* baddeleyite TiO<sub>2</sub>: DFT (PBEsol) calculated direct gap E<sub>g</sub>,dir 2.262 eV; vs experiment: TiO2 (anatase, I41/amd): smallest direct gap = 3.5 eV
* W<sub>4</sub>Mo<sub>3</sub>N<sub>7</sub> [P-6m2], +2.4% biaxial strain parallel to (11-20), zero out-of-plane strain: r2SCAN meta-GGA mean nearest-neighbour (NN) spacing 2.192 Å, minimum first-shell coordination distance d<sub>min</sub> of Mo 2.263 Å, distance from Mo to its farthest first-shell neighbor 2.343 Å